Simulation summary

hydroxylated (1̄11) face of monoclinic-phase HfO₂ bearing 2.3 terminal and 2.3 bridging OH groups per square nanometer, C atom (bonded to 3 H and N; one of 8 alike) of intact adsorbed Sn(NMe2)4, θ = 0.76 nm⁻²
functional: r2SCAN on r2SCAN+rVV10 geometries
remark: at best metastable, as a reacted form is lower
Bader charge of C (ground state): 0.37 e
Bader charge of C (with the core hole, counting its charge): -0.76 e
adsorbate's gain of Bader electrons with the core hole (which overstates the charge transfer): 0.14
range of the initial-state C 1s shifts over the like atoms (highest less lowest): 0.57 eV

CdF2(111), reaction Cd* + 2 F* + 2 HCOOH(g) → Cd vacancy + Cd(HCOO)2(g) + 2 HF(g) at a top Cd atom (originally bonded to 7 F), 1.50 nm² cell
functional: HSE06-D3(BJ)//r2SCAN+rVV10
remark: r2SCAN+rVV10 missed its lab check on which materials etch
overall reaction energy per atom removed: 3.41 eV

an extra Sr atom in phosphosilicate glass with one P to eight Si, charge 0, mean over cells' lowest sites
functional: DD-PBE0 on r2SCAN geometries
remark: not checked against measurements; the glass is a bond-switching model
solution energy (against a free Sr atom): -3.51 eV

aniline adsorbed on α-quartz SiO2(0001) with 9.7 F per nm², molecular adsorption, coverage 0.70 nm⁻²
functional: r2SCAN+rVV10
deformation energy of the surface: 1.07 eV
deformation energy of the adsorbate: 0.06 eV
interaction energy of the deformed adsorbate and surface: -1.73 eV
nonlocal dispersion term of the adsorption energy: -0.28 eV

(110)-oriented silicon with hydrogen surface termination outside the reaction site, band of the umbrella of GeH3 bonded to Si (mixed with the umbrella of GeH3 bonded to Ge; one mode per cell) at the reacting site after the step Ge2H6(g) → GeH3* + GeH3* (at two bonded surface atoms (bare Si and bare Ge)), 1.3 nm² surface cell
functional: r2SCAN+rVV10
remark: not checked against measurements; the product may have lower forms
infrared intensity (per cell, field normal to the surface): 120 km/mol

fragmentation of surface-bound SiICH₃ into CH₃ and SiI adsorbates on ZrSi₂(021) (Si as the terminating layer, unit cell edges c < a < b)
functional: r2SCAN+rVV10//rev-vdW-DF2
remark: not checked against measurements
reaction energy (each species adsorbed separately): -0.63 eV

wurtzite Zn0.67Mg0.33O with Ga on 8.33% of the cation sites and compensating vacancies on 4.17% of the cation sites, stress-free, one quasi-random Zn26Mg16Ga4O48 cell, single domain
functional: GGA-PBEsol
remark: not checked against measurements
piezoelectric constant e33: 1.71 C/m²
piezoelectric constant e31: -0.59 C/m²
piezoelectric constant e15: -0.42 C/m²
piezoelectric constant e31,f of a clamped film: -1.71 C/m²

a single P adatom on bare GaN(10-10)
functional: r2SCAN+rVV10
remark: this method missed its lab check on barriers; the search for paths was incomplete; a saddle lies slightly off the traced path; a lower route may have been missed; may depend on the cell and k-mesh
hopping diffusion barrier in the easiest direction: 1.598 eV

interstitial H in amorphous Sn-Zn-O with an Sn/Zn atomic ratio of 1/1, in charge state +1, bonded as H–O(Zn)3 with O–Zn distances 1.98, 2.00, 2.11 Å, next O 1.87 Å from H
functional: r2SCAN meta-GGA
remark: a learned potential made the glass; this method's wavenumbers just missed their lab check
harmonic O-H stretch wavenumber: 3387 cm-1
O-H bond length: 0.983 Å
Bader charge of H: 0.61 e

Al vacancy near the interface of pseudomorphic Al₀.₂₅Ga₀.₇₅N on GaN(0001), 1.0-Å depth in Al₀.₂₅Ga₀.₇₅N relative to interface 2, where Al₀.₂₅Ga₀.₇₅N meets the (0001̄) N-face of GaN, 4 bonds to N
functional: HSE06 hybrid DFT
remark: one site in one model; the defect moves or rebonds away from this site; this method missed its lab check
isotropic N-14 hyperfine coupling of the atom with the most spin (charge state +4): 62.4 MHz

initially bare Ge(100), with buckled dimers (p(2×2)), then modified (added HBr: 3.1 per nm²), recoil ejection of Br from the surface, kick along the outward normal to the Br atom, which has 1 Br-Ge bond to the surface and is outermost, 1.28 nm² cell at 0 K
functional: r2SCAN molecular dynamics
remark: this method missed its lab check on differences between elements' cohesive energies
threshold recoil energy: 3.83 eV
ratio of the threshold recoil energy to the frozen-atom removal energy: 1.17

uncovered (0001) face of titanium, surface Ti atom (bonded to 9 Ti, and to O of the adsorbate; level with the adsorbate-free surface's top heavy atom; one of 3 alike) beside reacted acetic acid (split into C2H3O (on Ti) and OH (on Ti)), θ = 0.84 nm⁻²
functional: RPBE ΔSCF on r2SCAN+rVV10 geometries
remark: its lab check passed, but had no case like this; other products may be lower
core-level Ti 2p3/2 binding energy (from the Fermi level, calibrated to one measured line): 453.82 eV
core-level Ti 2p3/2 binding-energy shift (relative to the substrate's own line): 0.09 eV

reaction Ni(acac)2* → Ni(CH3C(O)CHC(CH2)O)(acac)* + H* on Al-terminated NiAl(100), acac: acetylacetonate
functional: harmonic transition-state theory on rev-vdW-DF2
remark: this method missed its lab check on barriers
log10 of the forward rate constant in s⁻¹ (200 °C): 5.4
log10 of the forward rate constant in s⁻¹ (300 °C): 6.7
log10 of the forward rate constant in s⁻¹ (400 °C): 7.6
log10 of the backward rate constant in s⁻¹ (300 °C, per site at unit coverages): 1.3
log10 of the reaction probability per collision from the gas (300 °C): 0.0

clean Ni(111) single-crystal surface, ordered monolayer of the phosphonic acid C12H27O3P (R-PO(OH)2 → RPO3H* + ½ H2, R = dodecyl), 3.21 molecules/nm², 1 per cell
functional: rev-vdW-DF2
remark: this kind of calculation missed its lab check; such tilts were far too large
tilt of the tails from the surface normal: 56 degrees

AlH(CH₃)₂* → AlH(CH₃)* + CH₃* on F-precovered, Al-terminated Al₃Ti(110) (15.0 F/nm²), supercell area of 1.4 nm²
functional: harmonic transition-state theory on r2SCAN+rVV10//rev-vdW-DF2
remark: the same calculation in rev-vdW-DF2 missed its lab check on clean surfaces' barriers; the surface itself rearranges; an adsorbed state may be short-lived; the layer has a lower arrangement that the search missed; the barrier may be too high, as the path starts above the reactants' lowest state; the saddle has no imaginary mode on a rigid slab; the layer rearranges into a higher form than its reference, and a lower one may exist; may include a further rebuilding of the surface; the saddle is mainly another motion than the bond's breaking
log10 of the forward rate constant in s⁻¹ (200 °C): -4.9
log10 of the forward rate constant in s⁻¹ (300 °C): -2.0
log10 of the forward rate constant in s⁻¹ (400 °C): 0.2

clean (1̄11)-oriented monoclinic ZrO₂ surface, surface Zr atom (bonded to 6 O, and to I of the adsorbate; 1.2 Å below the adsorbate-free surface's top heavy atom; one of 2 alike) beside intact adsorbed SiH2I2, θ = 0.75 nm⁻²
functional: r2SCAN+rVV10
remark: partly dissociated, with a bond stretched by over 18%; at best metastable, as a reacted form is lower
shortest bond length Zr-O: 2.02 Å
longest bond length Zr-O: 2.28 Å
bond length Zr-I (to the adsorbate): 3.35 Å

Al(CH3CH(CH2)CH3)3I adsorbed on Al/Cu-terminated η2-CuAl(001) (axes b < c < a)
functional: r2SCAN+rVV10//rev-vdW-DF2
remark: the same calculation in rev-vdW-DF2 missed its lab check
formation energy (against Al(s), CH4(g), HI(g) and H2(g)): 5.45 eV

gaseous Fe(CO)4(PF3), name: tetracarbonyl(trifluorophosphine)iron
functional: r2SCAN-D4//ωB97X-D3(BJ)
remark: not checked against measurements; the double hybrid and the other functionals disagree; the ion is at best metastable
adiabatic electron affinity: 1.15 eV
anion vertical detachment energy: 2.45 eV

reaction Hf(N(CH3)2)(NH2)(Cp)* → Hf(HN(CH3)2)Cp(NH)* on Hf/N-terminated HfN(100)
functional: RPBE//rev-vdW-DF2
remark: this method puts whole depositions too far uphill
reaction energy (each species adsorbed separately): 1.09 eV

gas-phase TS for protolytic formation of Ni(CH₂CHCH₂)(PH₂) from Ni(CH₂CHCH₂)₂ and PH₃ with release of CH₃CHCH₂, singlet PES
functional: ωB97X-D3(BJ)
H-C distance (forming bond): 1.53 Å
H-C Mayer bond order (forming bond): 0.32

3C-carborundum, Co interstitial defect, q = -1, without phonon-carrier scattering
functional: PBEsol (partly with r2SCAN force constants) + T-matrix and Boltzmann transport
remark: the same calculation in r2SCAN missed its lab check on dopants that give free carriers; the defect's scattering is probably a little low; may not be converged in the phonon mesh
lattice thermal conductivity at 300 K (1e17 defects/cm³): 481 W/(m K)
lattice thermal conductivity at 300 K (1e18 defects/cm³): 463 W/(m K)
lattice thermal conductivity at 300 K (1e19 defects/cm³): 375 W/(m K)
lattice thermal conductivity at 300 K (1e20 defects/cm³): 210 W/(m K)
lattice thermal conductivity at 300 K (1e21 defects/cm³): 83.2 W/(m K)

amorphous Ga2O3, O atom (bonded to 3 Ga; 2.43 Å from the defect) at an O vacancy with one H 2.1 Å away (charge -1; as H on metal; the missing O was bonded to 3 Ga; the metals nearest to the vacant site are Ga at 1.4 Å, Ga at 1.6 Å, Ga at 2.2 Å, Ga at 3.2 Å and Ga at 3.6 Å)
functional: LAK on r2SCAN geometries
remark: such values missed their lab check; a learned potential made the glass; metals trap two of the electrons
quadrupole coupling C_Q of ¹⁷O: 4.66 MHz

short-circuited Rh(110)/ZrO₂(001)/Rh(110) capacitor with a monoclinic (P21/c) film, single-domain abrupt model, 8 cation planes, clamped to the polar phase's lattice, twofold axis a along the polar phase's long axis, fcc Rh strained to the film
functional: LDA on r2SCAN+rVV10 geometries
remark: not checked against measurements
out-of-plane electric field in the film (magnitude): 0.0 MV/cm

clean Al(111) single-crystal surface, ordered monolayer of the phosphonic acid C18H39O3P (R-PO(OH)2 → RPO3* + H2, R = octadecyl)
functional: BEEF-vdW on rev-vdW-DF2 geometries
remark: not checked against measurements; a thicker slab binds a little more weakly; a small difference, which magnifies errors
reaction energy per added molecule (on going from 3.63 to 4.15 per nm², negative if favourable): -3.3 eV

loss of one H atom from adsorbed Ir(CH₂CHCH₂)(CO)₃ to the Ir(111) surface, leaving Ir(CH₂CHCH)(CO)₃* and H*, at an oxygen precoverage of 7.4 atoms per nm², supercell area of 1.61 nm²
functional: RPBE//rev-vdW-DF2
remark: a ligand is bound by another atom than usual; an adsorbed state may be short-lived; the barrier may be far too high, as the path may not begin at the reactant's lowest pose
activation barrier from the adsorbed reactant: 1.58 eV

polar orthorhombic (Pca21) ZrO2 with Er on 6.25% of the cation sites and compensating vacancies on 1.56% of the O sites, clamped to the polar phase's (111) plane at -2% biaxial strain, in its own lowest orientation, one quasi-random Zr30Er2O63 cell
functional: HSE06 on r2SCAN+rVV10 geometries
remark: not checked against measurements
energy relative to the polar Pca21 film: -0.6 meV per formula unit

the reaction AlI3* → AlI2* + I* on Al-terminated θ-CuAl2(001) precovered with 8.2 Cl per nm², 1.46 nm² cell
functional: rev-vdW-DF2
remark: this method missed its lab check on clean surfaces' barriers; the surface itself rearranges; the layer rearranges into a higher form than its reference, and a lower one may exist
activation barrier from the adsorbed reactant: 0.92 eV

extra Co atom in PSG with P:Si = 1:8, defect charge 0, energetically preferred site of each cell, arithmetic mean over cells
functional: DD-PBE0 on r2SCAN geometries
remark: not checked against measurements; the glass is a bond-switching model
solution energy (against a free Co atom): -1.50 eV

Sr and Ge co-doped wurtzite AlN (8.33% and 8.33% of cation sites, respectively), fully relaxed, one Al₄₀Sr₄Ge₄N₄₈ SQS, uniform switching through the layered hexagonal (P6_3/mmc) structure
functional: HSE06 on r2SCAN+rVV10 geometries
calculated band gap (at the transition state): 3.23 eV

bimolecular gas-phase exchange WOF₄ + Al(CH₃)₂Cl → WOClF₃ + Al(CH₃)₂F
functional: collision-limit rate theory on r2SCAN-D4//ωB97X-D3(BJ)
remark: not checked against measurements; no saddle was found, and the real rate may be far lower; a second search found a slower path, over a saddle
log10 of an upper bound on the rate constant in cm³ molecule⁻¹ s⁻¹ (100 °C, high-pressure limit): -9.8
log10 of an upper bound on the rate constant in cm³ molecule⁻¹ s⁻¹ (200 °C, high-pressure limit): -9.7
log10 of an upper bound on the rate constant in cm³ molecule⁻¹ s⁻¹ (300 °C, high-pressure limit): -9.6
log10 of an upper bound on the rate constant in cm³ molecule⁻¹ s⁻¹ (400 °C, high-pressure limit): -9.6

the gas-phase ligand exchange Mo(N(CH3)2)4 + Si2H6 → MoH(N(CH3)2)3 + CH3N(CH3)SiH2SiH3
functional: ωB97X-D3(BJ)
activation entropy at 298 K and 1 bar (from separated reactants, singlet path): -193.6 J/(mol K)
zero-point contribution to the activation enthalpy (from separated reactants, singlet path): 14.1 kJ/mol

Mo(NH2)(PF3)4 adsorbed on Mo/N-terminated β-Mo2N(001)
functional: rev-vdW-DF2
remark: some starts fell apart, so it may be short-lived
longest F-P bond length within the adsorbate: 1.79 Å
Mo-N bond length within the adsorbate: 2.23 Å